Computed values

Compound  Symmetry  System  Method  Remark  Result
Ag8SnSe6  Pmn21  (110) surface, ending in Se over Ag, Ag and Ag  r²SCAN  -  surface energy 0.2 J/m²
BaCaCuO3  C2/m  (0 0 1) facet, top layer Ba, then O, from the bulk band edges  HSE  The ionisation energy lies outside the usual range, so it may be wrong  electron affinity -0.4 eV
Bi2Te3  R-3m  -  r²SCAN+rVV10  -  exfoliation energy 18.8 meV/Å²; exfoliation energy 63 meV/atom; layer ionisation energy 5.63 eV
orthorhombic SiSe2  Ibam  Br on Se's site, in the growth that favours it most  r²SCAN+rVV10 with HSE06 band edges  -  formation energy with Fermi level in mid gap 1.40 eV